Simulation summary

Ta2Ir3Co3 (P-6m2)
functional: DFT (PBEsol)
heat of formation: -0.45 eV per atom

Mg7Bi2 (P-31m), same cell size and shape as In7Bi2
functional: DFT (PBEsol)
remark: doubtful
DOS near E_F (about ±0.2 eV): 0.617 states/eV per atom

RhAlCu2 (Pmm2)
functional: optPBE-vdW
DOS near E_F (about ±0.2 eV): 0.427 states/eV per atom

GaAl2Sb3 (P3m1)
functional: PET-OMat-S (machine-learned potential)
arithmetic mean of the Voigt and Reuss shear moduli: 28.80 GPa
E_VRH: 72.03 GPa
elastic constant C11: 91.59 GPa
elastic constant C12: 29.22 GPa
elastic constant C13: 23.47 GPa
elastic constant C33: 97.13 GPa

C18H12N2O2 (C2), P = 2 GPa
functional: OFR2
calculated band gap: 2.71 eV

ordered Sn0.5Ge2.5N4 (F-43m)
functional: DFT (PBEsol)
calculated band gap: 1.67 eV

SrPbPI (Pmm2)
functional: rVV10
photon energy at which the absorption coefficient reaches 10 μm⁻¹: 1.446 eV
reflectivity R(λ = 589 nm): 28.28 %
refractive index at 589 nm: 3.059
589 nm extinction coefficient: 0.766
refractive index at 193 nm: 1.115
193 nm extinction coefficient: 1.144

ZrMoWO8 (Cm), uniaxial strain ∥ [010]: +1.5%
functional: evGW0@PBEsol
calculated band gap: 4.98 eV

CI2Se4 (Pna21)
functional: HSE06+D3
electron effective mass: 0.47 m_0

CdGaSbS (R3m), +3% (11-20) biaxial strain, out-of-plane dimension fixed
functional: DFT (r2SCAN)
mean NN distance: 2.518 Å
shortest Sb nearest-neighbour distance: 2.655 Å
maximum distance from Sb to its first-shell neighbors: 2.862 Å

MgNbOsAl (F-43m)
functional: hybrid DFT (HSE06)
calculated band gap: 0.81 eV

ordered NbCoSi0.5Ge0.5 (P-4m2), uniaxial strain ∥ [001]: -2.4%
functional: hybrid DFT (HSE06)
calculated direct gap E_g,dir: 1.818 eV
hole eff. mass (directional harmonic avg.): 0.591 m_0
ΔE vs. the undeformed cell: 8.523 meV/atom
σ (uniaxial, tension positive): -7.864 GPa

Ti3Sn (Pm-3m), (001) biaxial strain, ε = -0.8%
functional: DFT (LDA)
mean atomic volume: 16.8 Å^3/atom

ordered Hf0.5Zr0.5Ag4 (C2/m)
functional: DFT (PBEsol)
wavenumber of the lowest-lying optical phonon at the Brillouin zone centre (negative if imaginary): 57.33 cm-1

GeSe3 (P21/m), (001) biaxial strain, ε = +1.6%
functional: HLE17
calculated band gap: 0.26 eV
measured: GeSe3 (amorphous): optical gap = 2.04 eV (film, evaporated, as-deposited, Tauc plot)

BiSbTe2O7 (C2/c)
functional: MACE-MPA-0 (machine-learned potential)
ω_max(Γ) of the simulation cell: 693.2 cm-1
energy relative to the ordered C2 structure: 4.863 meV/atom